Computed values

Formula  System  Method  Shortest Ir–Ir bond length [Å]  Maximum bond distance r_max(Ir–Ir) [Å]  Interatomic distance of the Ir-O bond (substrate to adsorbate) [Å]
Ir(111), with a quarter layer of O in fcc hollows (2×2)  surface Ir atom (bonded to 9 Ir, and to O of the adsorbate; 1.2 Å below the adsorbate-free surface's top heavy atom) beside adsorbed atomic O, coverage 0.98 per nm²  r2SCAN+rVV10  2.70  2.76  2.01